Computed values

r2SCAN+U predicts that PtCaO₃ (space group R-3) has a ΔEf of -1.81 eV atom⁻¹. DFT-PBE gives ScEu₂O₃Cl (space group P4/nmm) a ΔEf of -2.98 eV atom⁻¹. DFT-r2SCAN predicts that AlTa₃C₂ MAX phase has a ΔEf of -0.65 eV atom⁻¹. r2SCAN+rVV10 predicts that TiNdKO₄ (space group P4/nmm) has a ΔEf of -3.30 eV atom⁻¹. DFT-r2SCAN gives SrLaRu4As4 (space group C2/m) a ΔEf of -0.81 eV atom⁻¹. DFT-r2SCAN predicts that BeAu₂Cs₂As₂ (space group C2/m) has a ΔEf of -0.47 eV atom⁻¹. DFT-PBE gives MnBa₂KTe₄Br (space group I4/mcm) a ΔEf of -1.12 eV atom⁻¹. DFT-r2SCAN gives Ta4N5 (space group I4/m) a ΔEf of -1.27 eV atom⁻¹. DFT-PBE gives Cu₂PtIr (space group P4/mmm) a ΔEf of 0.12 eV atom⁻¹. DFT-PBE gives Zn₄Na₁₃As₃ (space group P-6m2) a ΔEf of -0.20 eV atom⁻¹. r2SCAN+rVV10 predicts that Bi2GaTe2Br5 (space group P-1) has a ΔEf of -0.68 eV atom⁻¹. r2SCAN+rVV10 predicts that Zn(OH)2·H2O (space group Fdd2) has a ΔEf of -1.20 eV atom⁻¹. DFT-r2SCAN predicts that Be₃Zr₂Si (space group P-6m2) has a ΔEf of -0.49 eV atom⁻¹. DFT-r2SCAN gives TcLaNaH₇ (space group P-42₁m) a ΔEf of -0.43 eV atom⁻¹. DFT-PBE predicts that CrEuO₃ (space group Pm-3m) has a ΔEf of -2.49 eV atom⁻¹. DFT-r2SCAN predicts that RuAgBa₂O₅ (space group P4/mmm) has a ΔEf of -1.89 eV atom⁻¹. DFT-r2SCAN gives Sr₃CoC₃N₃ (space group P6₃/m) a ΔEf of -0.73 eV atom⁻¹. DFT-r2SCAN predicts that OsPS (space group P2₁/c) has a ΔEf of -0.64 eV atom⁻¹. HSE06+D3 predicts that FeCoCuTl₂S₄ (space group P4₂22) has a ΔEf of -0.56 eV atom⁻¹. DFT-r2SCAN predicts that Eu₂Li₄KP₄ (space group Immm) has a ΔEf of -0.96 eV atom⁻¹. DFT-r2SCAN gives Rh₂GdGeSi (space group P4/nmm) a ΔEf of -1.06 eV atom⁻¹. rev-vdW-DF2 predicts that AsI₃ (space group R-3) has a ΔEf of -0.19 eV atom⁻¹. As measured, it has a formation enthalpy of -58.2 kJ/mol, or -0.151 eV/atom (D0_5, trigonal, 298 K). DFT-PBE gives Cs2Hg (space group Fm-3m) a ΔEf of -0.15 eV atom⁻¹. DFT-PBE gives Be₃Sc₃Si₂B (space group P-62m) a ΔEf of -0.38 eV atom⁻¹.